Task: estimate the PET-MAD-S 1.6 (machine-learned potential) result for orthorhombic AlAs2Ga2Sb (Imm2).
Answer: atomic volume 25 Å³/atom